Simulation summary

1. gaseous Ru(CO)(PF3), name: carbonyl(trifluorophosphine)ruthenium: binary-encounter-Bethe (BEB) theory on G0W0 levels//ωB97X-D3(BJ) (remark: not checked against measurements; a ground state's spin is unsure) 8 eV total electron ionisation (EI) cross-section 0.121 Å², 10 eV total electron ionisation (EI) cross-section 0.807 Å², 12 eV total electron ionisation (EI) cross-section 1.80 Å², 15 eV total electron ionisation (EI) cross-section 3.17 Å², 20 eV total electron ionisation (EI) cross-section 5.96 Å², 30 eV total electron ionisation (EI) cross-section 10.5 Å²
2. gaseous Mo(O)Me, name: methyloxomolybdenum: binary-encounter-Bethe (BEB) theory on G0W0 levels//ωB97X-D3(BJ) (remark: not checked against measurements) 8 eV total electron ionisation (EI) cross-section 0.0244 Å², 10 eV total electron ionisation (EI) cross-section 0.361 Å², 12 eV total electron ionisation (EI) cross-section 1.00 Å², 15 eV total electron ionisation (EI) cross-section 2.33 Å², 20 eV total electron ionisation (EI) cross-section 4.73 Å², 30 eV total electron ionisation (EI) cross-section 7.76 Å²
3. gaseous Ni(MeCp)(allyl), name: (allyl)(methylcyclopentadienyl)nickel: binary-encounter-Bethe (BEB) theory on G0W0 levels//ωB97X-D3(BJ) (remark: not checked against measurements) 8 eV total electron ionisation (EI) cross-section 0.144 Å², 10 eV total electron ionisation (EI) cross-section 1.05 Å², 12 eV total electron ionisation (EI) cross-section 2.26 Å², 15 eV total electron ionisation (EI) cross-section 4.96 Å², 20 eV total electron ionisation (EI) cross-section 10.5 Å², 30 eV total electron ionisation (EI) cross-section 18.7 Å²
4. gaseous TeMe(NEt2), name: (diethylamido)(methyl)tellurium: binary-encounter-Bethe (BEB) theory on Hartree-Fock orbitals with an ωB97M-V threshold (remark: not checked against measurements) 8 eV total electron ionisation (EI) cross-section 0.111 Å², 10 eV total electron ionisation (EI) cross-section 0.927 Å², 12 eV total electron ionisation (EI) cross-section 2.01 Å², 15 eV total electron ionisation (EI) cross-section 4.08 Å², 20 eV total electron ionisation (EI) cross-section 8.61 Å², 30 eV total electron ionisation (EI) cross-section 15.1 Å²
5. gaseous Ag(CNMe), name: (methyl isocyanide)silver: binary-encounter-Bethe (BEB) theory on G0W0 levels//ωB97X-D3(BJ) (remark: not checked against measurements) 8 eV total electron ionisation (EI) cross-section 1.06 Å², 10 eV total electron ionisation (EI) cross-section 1.72 Å², 12 eV total electron ionisation (EI) cross-section 2.52 Å², 15 eV total electron ionisation (EI) cross-section 4.06 Å², 20 eV total electron ionisation (EI) cross-section 6.64 Å², 30 eV total electron ionisation (EI) cross-section 10.2 Å²
6. gaseous Zr(NMe2)2(OH), name: bis(dimethylamido)(hydroxo)zirconium: binary-encounter-Bethe (BEB) theory on G0W0 levels//ωB97X-D3(BJ) (remark: not checked against measurements) 8 eV total electron ionisation (EI) cross-section 0.685 Å², 10 eV total electron ionisation (EI) cross-section 1.77 Å², 12 eV total electron ionisation (EI) cross-section 3.08 Å², 15 eV total electron ionisation (EI) cross-section 5.70 Å², 20 eV total electron ionisation (EI) cross-section 11.1 Å², 30 eV total electron ionisation (EI) cross-section 18.5 Å²
7. gaseous Mg(OMe), name: methoxomagnesium: binary-encounter-Bethe (BEB) theory on G0W0 levels//ωB97X-D3(BJ) (remark: not checked against measurements) 8 eV total electron ionisation (EI) cross-section 0.0957 Å², 10 eV total electron ionisation (EI) cross-section 0.711 Å², 12 eV total electron ionisation (EI) cross-section 1.58 Å², 15 eV total electron ionisation (EI) cross-section 2.69 Å², 20 eV total electron ionisation (EI) cross-section 4.58 Å², 30 eV total electron ionisation (EI) cross-section 6.83 Å²
8. gaseous 4-ClC6H4NH2, name: 4-chloroaniline: binary-encounter-Bethe (BEB) theory on G0W0 levels//ωB97X-D3(BJ) (remark: not checked against measurements) 8 eV total electron ionisation (EI) cross-section 0.00133 Å², 10 eV total electron ionisation (EI) cross-section 0.495 Å², 12 eV total electron ionisation (EI) cross-section 1.41 Å², 15 eV total electron ionisation (EI) cross-section 3.53 Å², 20 eV total electron ionisation (EI) cross-section 7.72 Å², 30 eV total electron ionisation (EI) cross-section 13.8 Å²
9. gaseous GeMe2(NH2), name: amidodimethylgermanium: binary-encounter-Bethe (BEB) theory on G0W0 levels//ωB97X-D3(BJ) (remark: not checked against measurements) 8 eV total electron ionisation (EI) cross-section 0.127 Å², 10 eV total electron ionisation (EI) cross-section 0.475 Å², 12 eV total electron ionisation (EI) cross-section 1.13 Å², 15 eV total electron ionisation (EI) cross-section 2.59 Å², 20 eV total electron ionisation (EI) cross-section 5.70 Å², 30 eV total electron ionisation (EI) cross-section 9.89 Å²
10. gaseous Mo(CO)2(CNMe), name: dicarbonyl(methyl isocyanide)molybdenum: binary-encounter-Bethe (BEB) theory on G0W0 levels//ωB97X-D3(BJ) (remark: not checked against measurements) 8 eV total electron ionisation (EI) cross-section 0.628 Å², 10 eV total electron ionisation (EI) cross-section 1.99 Å², 12 eV total electron ionisation (EI) cross-section 3.18 Å², 15 eV total electron ionisation (EI) cross-section 5.40 Å², 20 eV total electron ionisation (EI) cross-section 9.74 Å², 30 eV total electron ionisation (EI) cross-section 15.6 Å²
11. gaseous Sb(SiMe3)2, name: bis(trimethylsilyl)antimony: binary-encounter-Bethe (BEB) theory on Hartree-Fock orbitals with an ωB97M-V threshold (remark: not checked against measurements) 8 eV total electron ionisation (EI) cross-section 0.136 Å², 10 eV total electron ionisation (EI) cross-section 1.26 Å², 12 eV total electron ionisation (EI) cross-section 2.73 Å²
12. gaseous W(NtBu)(NMe2)2, name: (tert-butylimido)bis(dimethylamido)tungsten: binary-encounter-Bethe (BEB) theory on G0W0 levels//ωB97X-D3(BJ) (remark: not checked against measurements) 8 eV total electron ionisation (EI) cross-section 1.22 Å², 10 eV total electron ionisation (EI) cross-section 2.71 Å², 12 eV total electron ionisation (EI) cross-section 4.59 Å², 15 eV total electron ionisation (EI) cross-section 8.61 Å², 20 eV total electron ionisation (EI) cross-section 17.0 Å², 30 eV total electron ionisation (EI) cross-section 28.7 Å²
13. gaseous W(CO)5(thf), name: pentacarbonyl(tetrahydrofuran)tungsten: binary-encounter-Bethe (BEB) theory on G0W0 levels//ωB97X-D3(BJ) (remark: not checked against measurements) 8 eV total electron ionisation (EI) cross-section 0.396 Å², 10 eV total electron ionisation (EI) cross-section 1.73 Å², 12 eV total electron ionisation (EI) cross-section 2.95 Å², 15 eV total electron ionisation (EI) cross-section 5.20 Å², 20 eV total electron ionisation (EI) cross-section 11.8 Å², 30 eV total electron ionisation (EI) cross-section 22.3 Å²
14. gaseous InMe2(iPr-amd), name: (N,N'-diisopropylacetamidinato)dimethylindium: binary-encounter-Bethe (BEB) theory on G0W0 levels//ωB97X-D3(BJ) (remark: not checked against measurements) 8 eV total electron ionisation (EI) cross-section 0.0594 Å², 10 eV total electron ionisation (EI) cross-section 0.738 Å², 12 eV total electron ionisation (EI) cross-section 1.98 Å², 15 eV total electron ionisation (EI) cross-section 5.87 Å², 20 eV total electron ionisation (EI) cross-section 14.4 Å², 30 eV total electron ionisation (EI) cross-section 26.8 Å²
15. gaseous MoCp(NO), name: (cyclopentadienyl)(nitrosyl)molybdenum: binary-encounter-Bethe (BEB) theory on G0W0 levels//ωB97X-D3(BJ) (remark: not checked against measurements; a ground state's spin is unsure; spin-contaminated) 8 eV total electron ionisation (EI) cross-section 0.284 Å², 10 eV total electron ionisation (EI) cross-section 1.48 Å², 12 eV total electron ionisation (EI) cross-section 3.05 Å², 15 eV total electron ionisation (EI) cross-section 5.47 Å², 20 eV total electron ionisation (EI) cross-section 9.95 Å², 30 eV total electron ionisation (EI) cross-section 16.2 Å²
16. gaseous Mg(SH), name: (sulfanyl)magnesium: binary-encounter-Bethe (BEB) theory on G0W0 levels//ωB97X-D3(BJ) (remark: not checked against measurements) 8 eV total electron ionisation (EI) cross-section 0.127 Å², 10 eV total electron ionisation (EI) cross-section 0.833 Å², 12 eV total electron ionisation (EI) cross-section 2.00 Å², 15 eV total electron ionisation (EI) cross-section 3.67 Å², 20 eV total electron ionisation (EI) cross-section 5.69 Å², 30 eV total electron ionisation (EI) cross-section 7.72 Å²
17. gaseous W(NH2)3, name: triamidotungsten: binary-encounter-Bethe (BEB) theory on G0W0 levels//ωB97X-D3(BJ) (remark: not checked against measurements) 8 eV total electron ionisation (EI) cross-section 0.143 Å², 10 eV total electron ionisation (EI) cross-section 1.02 Å², 12 eV total electron ionisation (EI) cross-section 2.42 Å², 15 eV total electron ionisation (EI) cross-section 4.50 Å², 20 eV total electron ionisation (EI) cross-section 7.90 Å², 30 eV total electron ionisation (EI) cross-section 12.2 Å²
18. gaseous RuF(CO)4, name: tetracarbonylfluororuthenium: binary-encounter-Bethe (BEB) theory on G0W0 levels//ωB97X-D3(BJ) (remark: not checked against measurements) 8 eV total electron ionisation (EI) cross-section 0.00926 Å², 10 eV total electron ionisation (EI) cross-section 0.175 Å², 12 eV total electron ionisation (EI) cross-section 0.731 Å², 15 eV total electron ionisation (EI) cross-section 1.92 Å², 20 eV total electron ionisation (EI) cross-section 4.87 Å², 30 eV total electron ionisation (EI) cross-section 10.6 Å²
19. gaseous Cr(CO)2, name: dicarbonylchromium: binary-encounter-Bethe (BEB) theory on G0W0 levels//ωB97X-D3(BJ) (remark: not checked against measurements; spin-contaminated) 8 eV total electron ionisation (EI) cross-section 0.408 Å², 10 eV total electron ionisation (EI) cross-section 1.08 Å², 12 eV total electron ionisation (EI) cross-section 1.72 Å², 15 eV total electron ionisation (EI) cross-section 2.63 Å², 20 eV total electron ionisation (EI) cross-section 4.61 Å², 30 eV total electron ionisation (EI) cross-section 7.67 Å²
20. gaseous AlH(NH3), name: amminehydridoaluminium: binary-encounter-Bethe (BEB) theory on G0W0 levels//ωB97X-D3(BJ) (remark: not checked against measurements) 8 eV total electron ionisation (EI) cross-section 0.677 Å², 10 eV total electron ionisation (EI) cross-section 1.81 Å², 12 eV total electron ionisation (EI) cross-section 2.84 Å², 15 eV total electron ionisation (EI) cross-section 4.18 Å², 20 eV total electron ionisation (EI) cross-section 5.86 Å², 30 eV total electron ionisation (EI) cross-section 7.70 Å²
21. gaseous W(CO)5(NCMe), name: (acetonitrile)pentacarbonyltungsten: binary-encounter-Bethe (BEB) theory on G0W0 levels//ωB97X-D3(BJ) (remark: not checked against measurements) 8 eV total electron ionisation (EI) cross-section 0.460 Å², 10 eV total electron ionisation (EI) cross-section 1.85 Å², 12 eV total electron ionisation (EI) cross-section 3.07 Å², 15 eV total electron ionisation (EI) cross-section 4.92 Å², 20 eV total electron ionisation (EI) cross-section 10.5 Å², 30 eV total electron ionisation (EI) cross-section 19.1 Å²
22. gaseous SiH2(thf), name: dihydrido(tetrahydrofuran)silicon: binary-encounter-Bethe (BEB) theory on G0W0 levels//ωB97X-D3(BJ) (remark: not checked against measurements) 8 eV total electron ionisation (EI) cross-section 0.225 Å², 10 eV total electron ionisation (EI) cross-section 1.09 Å², 12 eV total electron ionisation (EI) cross-section 2.06 Å², 15 eV total electron ionisation (EI) cross-section 3.90 Å², 20 eV total electron ionisation (EI) cross-section 7.53 Å², 30 eV total electron ionisation (EI) cross-section 12.8 Å²
23. gaseous Rh(NO), name: nitrosylrhodium: binary-encounter-Bethe (BEB) theory on G0W0 levels//ωB97X-D3(BJ) (remark: not checked against measurements) 8 eV total electron ionisation (EI) cross-section 0.00686 Å², 10 eV total electron ionisation (EI) cross-section 0.891 Å², 12 eV total electron ionisation (EI) cross-section 2.03 Å², 15 eV total electron ionisation (EI) cross-section 3.50 Å², 20 eV total electron ionisation (EI) cross-section 5.58 Å², 30 eV total electron ionisation (EI) cross-section 8.37 Å²
24. gaseous Ru(NH2), name: amidoruthenium: binary-encounter-Bethe (BEB) theory on G0W0 levels//ωB97X-D3(BJ) (remark: not checked against measurements) 8 eV total electron ionisation (EI) cross-section 0.287 Å², 10 eV total electron ionisation (EI) cross-section 1.39 Å², 12 eV total electron ionisation (EI) cross-section 2.65 Å², 15 eV total electron ionisation (EI) cross-section 4.39 Å², 20 eV total electron ionisation (EI) cross-section 6.74 Å², 30 eV total electron ionisation (EI) cross-section 9.45 Å²
25. gaseous Te(NH2)(NEtMe), name: amido(ethylmethylamido)tellurium: binary-encounter-Bethe (BEB) theory on G0W0 levels//ωB97X-D3(BJ) (remark: not checked against measurements) 8 eV total electron ionisation (EI) cross-section 0.0235 Å², 10 eV total electron ionisation (EI) cross-section 0.931 Å², 12 eV total electron ionisation (EI) cross-section 2.15 Å², 15 eV total electron ionisation (EI) cross-section 4.47 Å², 20 eV total electron ionisation (EI) cross-section 8.84 Å², 30 eV total electron ionisation (EI) cross-section 14.9 Å²
26. gaseous Sc(NH2)(NEtMe)2, name: amidobis(ethylmethylamido)scandium: binary-encounter-Bethe (BEB) theory on G0W0 levels//ωB97X-D3(BJ) (remark: not checked against measurements) 8 eV total electron ionisation (EI) cross-section 0.0318 Å², 10 eV total electron ionisation (EI) cross-section 0.983 Å², 12 eV total electron ionisation (EI) cross-section 2.33 Å², 15 eV total electron ionisation (EI) cross-section 5.57 Å², 20 eV total electron ionisation (EI) cross-section 12.4 Å², 30 eV total electron ionisation (EI) cross-section 21.8 Å²
27. gaseous V(NEtMe), name: (ethylmethylamido)vanadium: binary-encounter-Bethe (BEB) theory on G0W0 levels//ωB97X-D3(BJ) (remark: not checked against measurements) 8 eV total electron ionisation (EI) cross-section 0.470 Å², 10 eV total electron ionisation (EI) cross-section 1.53 Å², 12 eV total electron ionisation (EI) cross-section 2.57 Å², 15 eV total electron ionisation (EI) cross-section 4.50 Å², 20 eV total electron ionisation (EI) cross-section 8.10 Å², 30 eV total electron ionisation (EI) cross-section 12.9 Å²
28. gaseous P(vinyl)2, name: divinylphosphorus: binary-encounter-Bethe (BEB) theory on G0W0 levels//ωB97X-D3(BJ) (remark: not checked against measurements) 8 eV total electron ionisation (EI) cross-section 0.0530 Å², 10 eV total electron ionisation (EI) cross-section 0.371 Å², 12 eV total electron ionisation (EI) cross-section 1.23 Å², 15 eV total electron ionisation (EI) cross-section 3.07 Å², 20 eV total electron ionisation (EI) cross-section 6.26 Å², 30 eV total electron ionisation (EI) cross-section 10.8 Å²
29. gaseous W(C6H6), name: (benzene)tungsten: binary-encounter-Bethe (BEB) theory on G0W0 levels//ωB97X-D3(BJ) (remark: not checked against measurements; a ground state's spin is unsure) 8 eV total electron ionisation (EI) cross-section 1.13 Å², 10 eV total electron ionisation (EI) cross-section 2.98 Å², 12 eV total electron ionisation (EI) cross-section 4.73 Å², 15 eV total electron ionisation (EI) cross-section 7.50 Å², 20 eV total electron ionisation (EI) cross-section 11.9 Å², 30 eV total electron ionisation (EI) cross-section 17.8 Å²
30. gaseous YH(NMe2)2, name: bis(dimethylamido)hydridoyttrium: binary-encounter-Bethe (BEB) theory on Hartree-Fock orbitals with an ωB97M-V threshold (remark: not checked against measurements) 8 eV total electron ionisation (EI) cross-section 0.0376 Å², 10 eV total electron ionisation (EI) cross-section 0.705 Å², 12 eV total electron ionisation (EI) cross-section 1.90 Å², 15 eV total electron ionisation (EI) cross-section 4.05 Å², 20 eV total electron ionisation (EI) cross-section 8.44 Å², 30 eV total electron ionisation (EI) cross-section 14.7 Å²
31. gaseous Mn(CO)3, name: tricarbonylmanganese: binary-encounter-Bethe (BEB) theory on G0W0 levels//ωB97X-D3(BJ) (remark: not checked against measurements) 8 eV total electron ionisation (EI) cross-section 0.191 Å², 10 eV total electron ionisation (EI) cross-section 0.724 Å², 12 eV total electron ionisation (EI) cross-section 1.31 Å², 15 eV total electron ionisation (EI) cross-section 2.09 Å², 20 eV total electron ionisation (EI) cross-section 4.42 Å², 30 eV total electron ionisation (EI) cross-section 8.42 Å²
32. gaseous LaH(NEtMe)2, name: bis(ethylmethylamido)hydridolanthanum: binary-encounter-Bethe (BEB) theory on G0W0 levels//ωB97X-D3(BJ) (remark: not checked against measurements) 8 eV total electron ionisation (EI) cross-section 0.0864 Å², 10 eV total electron ionisation (EI) cross-section 1.56 Å², 12 eV total electron ionisation (EI) cross-section 3.41 Å², 15 eV total electron ionisation (EI) cross-section 6.83 Å², 20 eV total electron ionisation (EI) cross-section 13.5 Å², 30 eV total electron ionisation (EI) cross-section 22.6 Å²